DFT results

| compound | symmetry | system | method | remark | isotropic part of the ²⁹Si hyperfine tensor [MHz] | silicon-29 dipolar hyperfine coupling constant (A∥ − A_iso)/2 [MHz] |
|---|---|---|---|---|---|---|
| diamond cubic Si | Fd-3m | Tc in an interstitial position, charge -1, spin 1, about Td symmetry, nucleus: Si with 4 Si at 2.36 Å, 6.08 Å from the atom with the most spin, mean of 24 alike | r²SCAN on HSE06 geometries | sensitive to the k-mesh; the isotropic part lacks core polarization | -3.17 | -0.33 |